Simulation summary

Crystal  Symmetry  Case  Functional  Result
α-cristobalite SiO2(101) with 4.9 single silanols per nm²  -  band of the O-H stretch of OH bonded to Si (one mode per cell) at the reacting site before the step O-SiMe3* + AlMe2(OiPr) → O-AlMe(OiPr)* + SiMe4 (earlier: SiMe3(NMe2) binds at O-H and loses NMe2 as HNMe2), 1.6 nm² cell  PBEsol  mean length of the stretching bonds 0.975 Å
monoclinic HfO2  P21/c  F on O's site next to La on Hf's site, charge -2, on the O site with 3 Hf at 2.04 to 2.14 Å, atom: Hf with 1 F at 2.07 Å and 6 O at 2.11 to 2.29 Å, 2.1 Å from the defect  r2SCAN  Bader charge of Hf (ground state) 2.17 e; change in the Bader charge of Hf (from the perfect crystal) -0.48 e